Relaxed structures from a DFT study of a Ga vacancy near the interface of pseudomorphic Al0.5Ga0.5N on GaN(0001)

They can include metastable forms and reference structures, such as a clean host or a free molecule. Learned potentials proposed many of the starting structures, and made any amorphous part.

A periodic cell (Al80Ga239N320, charge +2, net moment 1 μB), relaxed in HSE06:
639
Lattice="12.7344 11.0283 0 -12.7344 11.0283 0 0 0 25.6158" pbc="T T T"
N -9.532 12.858 0.647
N 0.013 1.836 0.718
N -4.771 4.592 0.682
N -1.581 4.592 0.725
N 1.602 4.588 0.676
N 4.794 4.587 0.705
N -3.174 7.35 0.729
N 0.008 7.345 0.683
N 3.195 7.345 0.725
N 6.372 7.346 0.683
N -6.363 7.351 0.681
N -11.133 10.11 0.715
N -7.952 10.118 0.651
N -4.765 10.111 0.72
N -1.584 10.104 0.69
N 1.603 10.105 0.73
N 4.781 10.102 0.683
N 7.966 10.106 0.727
N 11.146 10.105 0.679
N -6.354 12.865 0.7
N -3.177 12.861 0.683
N 0.012 12.866 0.736
N 3.189 12.862 0.684
N 6.376 12.864 0.727
N 9.556 12.862 0.68
N -4.775 15.615 0.669
N -1.582 15.623 0.736
N 1.597 15.621 0.685
N 4.784 15.623 0.727
N -3.176 18.377 0.731
N 0.004 18.379 0.681
N 3.193 18.384 0.721
Ga -3.183 3.67 1.336
Ga 0.013 3.675 1.347
Ga 3.191 3.664 1.323
Ga -4.775 6.428 1.338
Ga 1.595 6.424 1.339
Ga 4.789 6.427 1.349
Ga -9.535 9.197 1.337
Ga -6.368 9.189 1.326
Ga 0.005 9.181 1.343
Ga 6.369 9.184 1.341
Ga -11.124 11.949 1.335
Ga -7.953 11.943 1.328
Ga -4.762 11.947 1.349
Ga -1.586 11.94 1.345
Ga 4.778 11.941 1.339
Ga 11.146 11.943 1.333
Ga -6.353 14.7 1.349
Ga -3.182 14.699 1.339
Ga 3.187 14.699 1.339
Ga -4.774 17.452 1.339
Ga 1.596 17.46 1.336
Ga 4.786 17.463 1.349
Ga 0.003 20.216 1.334
Ga -1.58 6.431 1.352
Ga -3.172 9.189 1.353
Ga 3.197 9.188 1.354
Ga 9.562 9.192 1.353
Ga 1.607 11.946 1.357
Ga 7.971 11.948 1.351
Ga 0.016 14.706 1.36
Ga 6.378 14.705 1.351
Ga -1.578 17.465 1.358
N -3.182 3.674 3.295
N 0.007 3.676 3.3
N 3.19 3.671 3.284
N -4.774 6.432 3.296
N -1.586 6.433 3.305
N 1.595 6.429 3.297
N 4.782 6.427 3.302
N -9.542 9.194 3.293
N -6.366 9.191 3.287
N -3.18 9.191 3.305
N 0.002 9.187 3.3
N 3.19 9.187 3.307
N 6.369 9.184 3.299
N 9.556 9.189 3.305
N -11.132 11.95 3.292
N -7.954 11.947 3.286
N -4.771 11.949 3.302
N -1.591 11.946 3.302
N 1.598 11.945 3.309
N 4.777 11.943 3.297
N 7.965 11.946 3.304
N 11.146 11.945 3.292
N -6.361 14.702 3.3
N -3.184 14.702 3.297
N 0.005 14.704 3.311
N 3.185 14.702 3.298
N 6.372 14.704 3.304
N -4.774 17.455 3.297
N -1.587 17.461 3.309
N 1.594 17.461 3.295
N 4.781 17.462 3.302
N 0.003 20.218 3.292
Ga 0.005 1.835 3.926
Ga -4.772 4.595 3.935
Ga -1.589 4.593 3.931
Ga 1.599 4.591 3.932
Ga 4.778 4.59 3.933
Ga 0.004 7.35 3.938
Ga 3.187 7.348 3.934
Ga 6.371 7.348 3.939
Ga -6.364 7.354 3.931
Ga -3.182 7.35 3.933
Ga -11.137 10.109 3.924
Ga -7.954 10.11 3.932
Ga -4.775 10.108 3.932
Ga -1.588 10.107 3.939
Ga 1.595 10.106 3.937
Ga 4.78 10.108 3.938
Ga 7.961 10.108 3.933
Ga 11.148 10.109 3.933
Ga -9.544 12.865 3.932
Ga -6.364 12.864 3.936
Ga -3.18 12.866 3.941
Ga 0.003 12.864 3.938
Ga 3.189 12.866 3.938
Ga 6.37 12.865 3.932
Ga 9.556 12.866 3.933
Ga -4.772 15.621 3.941
Ga -1.59 15.621 3.937
Ga 1.598 15.624 3.938
Ga 4.778 15.623 3.932
Ga -3.182 18.378 3.936
Ga 0.006 18.382 3.935
Ga 3.187 18.382 3.928
N 0 1.837 5.885
N -4.776 4.596 5.892
N -1.592 4.596 5.89
N 1.595 4.594 5.891
N 4.777 4.592 5.895
N 3.185 7.35 5.894
N 6.367 7.349 5.899
N -6.367 7.354 5.889
N -3.185 7.353 5.892
N 0 7.352 5.895
N -11.142 10.11 5.884
N -7.958 10.112 5.89
N -4.777 10.112 5.892
N -1.592 10.11 5.896
N 1.591 10.108 5.895
N 4.775 10.108 5.895
N 7.958 10.108 5.892
N 11.142 10.109 5.89
N -9.548 12.867 5.892
N -6.368 12.867 5.896
N -3.186 12.867 5.9
N -0.001 12.865 5.896
N 3.183 12.866 5.895
N 6.366 12.866 5.891
N 9.551 12.867 5.89
N -4.777 15.621 5.9
N -1.595 15.621 5.897
N 1.591 15.624 5.895
N 4.775 15.624 5.891
N -3.187 18.378 5.895
N 0 18.381 5.892
N 3.183 18.382 5.887
Ga -3.185 3.677 6.523
Ga -0.002 3.675 6.52
Ga 3.184 3.676 6.527
Ga -4.776 6.434 6.524
Ga -1.594 6.433 6.525
Ga 1.59 6.433 6.523
Ga 4.774 6.43 6.53
Ga -9.552 9.191 6.52
Ga -6.368 9.19 6.523
Ga -3.185 9.19 6.526
Ga -0.001 9.191 6.528
Ga 3.182 9.19 6.525
Ga 6.367 9.191 6.524
Ga 9.55 9.191 6.523
Ga -11.144 11.946 6.518
Ga -7.958 11.947 6.528
Ga -4.778 11.947 6.531
Ga -1.592 11.947 6.528
Ga 1.591 11.947 6.527
Ga 4.776 11.948 6.525
Ga 7.958 11.948 6.523
Ga 11.142 11.948 6.52
Ga -6.368 14.703 6.533
Ga -3.185 14.705 6.534
Ga 0 14.704 6.527
Ga 3.184 14.705 6.525
Ga 6.366 14.705 6.523
Ga -4.775 17.459 6.532
Ga -1.592 17.461 6.525
Ga 1.593 17.463 6.523
Ga 4.775 17.463 6.522
Ga 0.001 20.219 6.52
N -3.189 3.678 8.481
N -0.007 3.678 8.481
N 3.182 3.68 8.491
N -4.78 6.436 8.484
N -1.599 6.436 8.486
N 1.585 6.436 8.482
N 4.77 6.43 8.497
N -9.555 9.191 8.481
N -6.371 9.191 8.482
N -3.189 9.193 8.488
N -0.007 9.193 8.488
N 3.178 9.192 8.487
N 6.363 9.191 8.484
N 9.546 9.191 8.484
N -11.149 11.948 8.479
N -7.96 11.95 8.492
N -1.597 11.948 8.489
N 1.586 11.949 8.489
N 4.771 11.949 8.483
N 7.954 11.948 8.484
N 11.138 11.949 8.479
N -4.784 11.95 8.498
N -6.372 14.705 8.503
N -3.192 14.707 8.498
N -0.005 14.704 8.489
N 3.18 14.706 8.483
N 6.363 14.706 8.484
N -4.779 17.457 8.497
N -1.595 17.462 8.487
N 1.589 17.462 8.481
N 4.772 17.463 8.483
N -0.004 20.219 8.479
Ga -0.008 1.839 9.11
Ga -4.78 4.598 9.113
Ga -1.601 4.597 9.114
Ga 1.582 4.599 9.108
Ga 4.771 4.594 9.13
Ga -6.371 7.354 9.116
Ga -3.191 7.354 9.12
Ga -0.008 7.356 9.114
Ga 3.173 7.355 9.113
Ga 6.364 7.357 9.112
Ga -11.149 10.109 9.111
Ga -7.962 10.105 9.111
Ga -4.782 10.106 9.119
Ga -1.598 10.111 9.121
Ga 1.584 10.111 9.118
Ga 4.771 10.113 9.113
Ga 7.954 10.112 9.114
Ga 11.14 10.112 9.11
Ga -9.559 12.865 9.108
Ga -6.374 12.868 9.132
Ga -3.185 12.866 9.118
Ga -0.006 12.866 9.12
Ga 3.18 12.869 9.114
Ga 6.362 12.868 9.115
Ga 9.547 12.869 9.11
Ga -4.781 15.622 9.133
Ga -1.594 15.625 9.118
Ga 1.59 15.625 9.113
Ga 4.771 15.625 9.115
Ga -3.185 18.383 9.114
Ga -0.001 18.383 9.111
Ga 3.179 18.38 9.113
N -0.014 1.841 11.072
N -4.782 4.602 11.072
N -1.607 4.6 11.076
N 1.578 4.603 11.068
N 4.77 4.592 11.116
N -6.372 7.359 11.076
N -3.197 7.359 11.085
N -0.01 7.359 11.076
N 3.167 7.356 11.077
N 6.362 7.36 11.075
N -11.153 10.108 11.072
N -7.964 10.106 11.071
N -4.787 10.11 11.082
N -1.603 10.115 11.085
N 1.578 10.112 11.082
N 4.769 10.114 11.074
N 7.95 10.111 11.078
N 11.138 10.113 11.069
N -9.563 12.867 11.067
N -6.379 12.874 11.116
N -3.188 12.867 11.081
N -0.014 12.865 11.086
N 3.177 12.87 11.074
N 6.357 12.868 11.077
N 9.544 12.872 11.069
N -4.788 15.62 11.119
N -1.6 15.624 11.084
N 1.588 15.626 11.072
N 4.766 15.625 11.077
N -3.19 18.382 11.079
N -0.004 18.383 11.071
N 3.174 18.379 11.075
Ga -3.198 3.679 11.711
Ga -0.017 3.68 11.696
Ga 3.152 3.67 11.695
Ga -4.787 6.435 11.717
Ga -1.604 6.439 11.704
Ga 1.574 6.438 11.709
Ga 4.765 6.455 11.688
Ga -9.56 9.188 11.698
Ga -6.376 9.19 11.722
Ga -3.195 9.195 11.717
Ga -0.014 9.194 11.717
Ga 3.174 9.2 11.699
Ga 6.357 9.2 11.71
Ga 9.547 9.199 11.698
Ga -11.159 11.945 11.695
Ga -7.986 11.935 11.7
Ga -4.772 11.94 11.702
Ga -1.602 11.947 11.726
Ga 11.129 11.949 11.708
Ga 1.586 11.953 11.703
Ga 4.766 11.952 11.712
Ga 7.952 11.954 11.699
Ga -6.376 14.704 11.739
Ga -3.178 14.696 11.715
Ga 0.001 14.707 11.702
Ga 3.177 14.706 11.712
Ga 6.362 14.709 11.701
Ga -4.782 17.478 11.705
Ga -1.593 17.467 11.7
Ga 1.584 17.461 11.71
Ga 4.771 17.465 11.702
Ga -0.01 20.219 11.709
N -11.133 11.965 13.649
N -3.229 3.663 13.68
N 0.005 3.699 13.653
N 3.112 3.658 13.668
N -4.816 6.423 13.688
N 1.545 6.425 13.683
N -1.579 6.461 13.663
N 4.788 6.479 13.651
N -9.537 9.204 13.653
N -6.401 9.184 13.697
N -3.173 9.22 13.682
N -0.047 9.182 13.69
N 3.2 9.22 13.659
N 6.327 9.178 13.683
N 9.573 9.215 13.657
N -8.024 11.915 13.668
N -1.641 11.937 13.706
N 4.736 11.934 13.682
N 11.097 11.933 13.677
N -4.747 11.959 13.664
N 1.611 11.971 13.662
N 7.978 11.969 13.656
N -3.204 14.68 13.694
N 0.029 14.722 13.661
N 3.149 14.689 13.681
N 6.389 14.726 13.657
N 1.553 17.443 13.679
N -4.808 17.464 13.68
N -1.568 17.482 13.661
N 4.8 17.484 13.659
N -0.042 20.203 13.679
N -6.354 14.723 13.829
Ga 4.673 4.648 14.207
Ga -6.393 12.76 14.239
Al -4.716 15.664 14.22
Ga -0.017 1.842 14.268
Al -4.789 4.6 14.262
Ga -1.613 4.604 14.272
Al 1.549 4.603 14.253
Al -6.378 7.356 14.268
Ga -3.198 7.362 14.286
Al -0.022 7.361 14.262
Ga 3.157 7.377 14.27
Al 6.358 7.367 14.256
Ga -11.153 10.111 14.273
Al -7.984 10.093 14.269
Ga -4.784 10.117 14.318
Al -1.608 10.113 14.276
Ga 1.578 10.12 14.275
Al 4.764 10.118 14.259
Ga 7.953 10.12 14.271
Al 11.135 10.116 14.258
Al -9.582 12.858 14.256
Al -3.202 12.86 14.293
Ga -0.006 12.871 14.278
Al 3.175 12.871 14.261
Ga 6.36 12.874 14.272
Al 9.537 12.871 14.258
Ga -1.574 15.631 14.272
Al 1.591 15.625 14.259
Ga 4.772 15.629 14.274
Ga -3.175 18.401 14.271
Al -0.003 18.385 14.259
Ga 3.177 18.38 14.274
N -9.614 12.859 16.14
Al -6.396 14.704 16.121
N 0.005 1.863 16.226
N -4.82 4.586 16.16
N -1.586 4.628 16.232
N 1.532 4.587 16.152
N 4.762 4.628 16.213
N -6.408 7.345 16.165
N -0.05 7.344 16.162
N 6.327 7.329 16.161
N -3.177 7.398 16.25
N 3.199 7.373 16.235
N -11.126 10.13 16.231
N -8.009 10.086 16.151
N -1.645 10.101 16.176
N 1.607 10.129 16.237
N 4.735 10.091 16.159
N 7.978 10.126 16.233
N 11.1 10.093 16.156
N -3.266 12.85 16.218
N 3.142 12.848 16.16
N -6.386 12.875 16.227
N 0.012 12.883 16.242
N 6.386 12.886 16.233
N 9.503 12.853 16.156
N -4.791 15.617 16.153
N -1.562 15.643 16.237
N 1.557 15.603 16.157
N 4.799 15.643 16.233
N -3.163 18.397 16.238
N -0.037 18.364 16.157
N 3.203 18.393 16.23
N -4.776 10.193 16.309
Ga -3.21 3.676 16.8
Al -0.028 3.683 16.786
Ga 3.132 3.658 16.765
Ga -4.799 6.436 16.808
Ga 1.559 6.435 16.792
Al 4.766 6.446 16.772
Al -1.61 6.452 16.799
Al -9.559 9.19 16.8
Ga -6.405 9.195 16.815
Al -3.207 9.223 16.825
Ga -0.025 9.193 16.806
Al 3.177 9.203 16.789
Ga 6.35 9.195 16.797
Al 9.549 9.202 16.79
Ga -1.614 11.944 16.813
Ga 4.76 11.947 16.799
Ga 11.116 11.947 16.797
Al -11.163 11.953 16.796
Al 1.59 11.953 16.796
Al 7.953 11.955 16.795
Ga -3.174 14.704 16.793
Al 0.014 14.707 16.794
Ga 3.175 14.701 16.8
Al 6.365 14.711 16.797
Ga -4.789 17.469 16.785
Al -1.583 17.472 16.791
Ga 1.581 17.455 16.8
Al 4.772 17.467 16.798
Ga -0.017 20.218 16.799
Ga -8.024 11.931 16.878
Al -4.854 12.019 16.889
N -0.009 3.7 18.683
N 3.094 3.654 18.732
N 4.808 6.439 18.68
N -1.579 6.472 18.695
N -9.552 9.161 18.69
N 3.213 9.215 18.688
N 9.575 9.211 18.688
N -3.194 9.264 18.721
N -8.169 11.833 18.733
N -11.176 11.976 18.688
N 1.625 11.964 18.693
N 7.981 11.962 18.691
N 0.057 14.713 18.691
N 6.398 14.721 18.692
N -1.555 17.485 18.692
N 4.805 17.473 18.693
N -3.232 3.659 18.76
N -4.815 6.421 18.767
N 1.546 6.418 18.759
N -6.418 9.171 18.772
N -0.046 9.18 18.767
N 6.332 9.151 18.76
N -1.637 11.936 18.774
N 4.743 11.921 18.76
N 11.082 11.928 18.757
N -3.149 14.694 18.758
N 3.159 14.678 18.761
N -4.812 17.409 18.755
N 1.55 17.426 18.76
N -0.045 20.2 18.758
N -4.873 12.132 18.943
Ga -0.029 1.842 19.329
Al -4.79 4.595 19.333
Ga -1.617 4.611 19.331
Al 1.508 4.593 19.322
Al -6.386 7.345 19.335
Al 6.365 7.344 19.34
Ga -3.198 7.375 19.338
Al -0.027 7.358 19.333
Ga 3.146 7.398 19.332
Ga -11.138 10.117 19.314
Al -8.008 10.111 19.297
Al -1.611 10.112 19.349
Ga 1.589 10.12 19.336
Al 4.772 10.106 19.331
Ga 7.96 10.118 19.333
Al 11.135 10.113 19.328
Al -9.576 12.816 19.297
Ga 0.023 12.867 19.34
Al 3.183 12.86 19.332
Ga 6.371 12.873 19.333
Al 9.529 12.865 19.33
Ga -1.497 15.65 19.341
Al 1.607 15.614 19.334
Ga 4.787 15.625 19.333
Ga -3.142 18.419 19.335
Al 0.008 18.386 19.33
Ga 3.182 18.367 19.332
Ga 4.444 4.746 19.419
Ga -4.839 10.115 19.397
Al -3.128 12.904 19.395
Al -4.481 15.729 19.443
N -5.73 13.1 19.619
N -6.075 12.888 20.988
N -4.808 4.572 21.225
N 1.565 4.569 21.212
N -6.398 7.323 21.227
N -0.028 7.326 21.224
N 6.344 7.324 21.222
N -7.981 10.06 21.203
N -1.612 10.084 21.238
N 4.747 10.081 21.221
N 11.111 10.089 21.22
N -9.578 12.85 21.2
N 3.161 12.84 21.224
N 9.516 12.844 21.223
N -4.759 15.623 21.234
N 1.57 15.6 21.225
N -0.027 18.361 21.222
N 0.03 1.857 21.29
N -1.56 4.611 21.29
N 4.834 4.589 21.254
N -3.146 7.361 21.296
N 3.228 7.354 21.284
N -11.106 10.126 21.281
N -4.724 10.095 21.328
N 1.633 10.118 21.294
N 7.993 10.122 21.291
N -3.136 12.852 21.26
N 0.06 12.882 21.297
N 6.402 12.879 21.293
N -1.536 15.646 21.296
N 4.812 15.635 21.294
N -3.143 18.399 21.289
N 3.218 18.387 21.295
Ga -7.963 11.907 21.719
Al -6.303 14.702 21.792
Ga 3.153 3.637 21.874
Ga -3.194 3.667 21.866
Al 0 3.673 21.864
Ga -4.782 6.42 21.868
Al -1.583 6.428 21.868
Ga 1.581 6.421 21.868
Al 4.8 6.451 21.879
Al -9.546 9.183 21.853
Ga -6.377 9.163 21.873
Al -3.154 9.168 21.882
Ga 0.004 9.175 21.873
Al 3.199 9.191 21.87
Ga 6.363 9.193 21.868
Al 9.565 9.203 21.869
Al -11.139 11.941 21.851
Al -4.652 11.899 21.863
Ga -1.539 11.925 21.893
Al 1.621 11.944 21.872
Ga 4.775 11.939 21.867
Ga 11.132 11.942 21.864
Al 7.968 11.951 21.867
Ga -3.128 14.687 21.913
Al 0.035 14.703 21.878
Ga 3.187 14.693 21.868
Al 6.377 14.703 21.867
Ga -4.77 17.493 21.894
Al -1.566 17.472 21.875
Ga 1.591 17.452 21.867
Al 4.784 17.456 21.867
Ga -0.003 20.216 21.859
N -9.505 9.213 23.746
N -7.946 11.941 23.711
N -11.092 11.967 23.743
N -4.72 11.968 23.736
N -6.312 14.7 23.681
N -3.21 3.653 23.821
N 0.046 3.695 23.754
N 3.165 3.656 23.807
N -4.801 6.41 23.823
N -1.547 6.449 23.76
N 1.569 6.407 23.818
N 4.825 6.439 23.754
N -6.388 9.165 23.821
N -3.131 9.205 23.77
N -0.02 9.163 23.826
N 3.23 9.199 23.759
N 6.341 9.162 23.82
N 9.593 9.206 23.759
N -1.603 11.92 23.839
N 4.75 11.92 23.822
N 11.118 11.926 23.819
N 1.64 11.96 23.764
N 8.001 11.962 23.759
N -3.198 14.684 23.838
N 0.047 14.721 23.767
N 3.158 14.68 23.824
N 6.41 14.72 23.761
N -4.8 17.437 23.827
N 1.566 17.44 23.823
N -1.548 17.481 23.763
N 4.818 17.478 23.76
N -0.026 20.199 23.816
Ga 0.017 1.837 24.385
Al -4.772 4.588 24.401
Ga -1.58 4.593 24.392
Al 1.594 4.589 24.4
Ga 4.802 4.582 24.375
Al -6.364 7.343 24.402
Ga -3.17 7.346 24.398
Al 0.004 7.343 24.404
Ga 3.196 7.348 24.396
Al 6.372 7.349 24.41
Ga -11.127 10.111 24.382
Al -7.947 10.112 24.364
Ga -4.758 10.101 24.389
Al -1.579 10.098 24.414
Ga 1.609 10.106 24.398
Al 4.78 10.103 24.404
Ga 7.972 10.111 24.395
Al 11.148 10.106 24.399
Al -9.529 12.854 24.361
Ga -6.342 12.858 24.371
Al -3.165 12.857 24.41
Ga 0.027 12.866 24.408
Al 3.192 12.86 24.405
Ga 6.381 12.866 24.394
Al 9.555 12.861 24.4
Al -4.768 15.612 24.392
Ga -1.562 15.632 24.41
Al 1.602 15.621 24.405
Ga 4.789 15.623 24.394
Ga -3.163 18.385 24.404
Al 0.009 18.381 24.402
Ga 3.2 18.385 24.388
